formula, case, functional, shortest bond from adsorbate C to surface Ru [Å]
CH3 on an otherwise clean Ru(0001) surface, "coverage 0.99 per nm², intact", RPBE, 2.32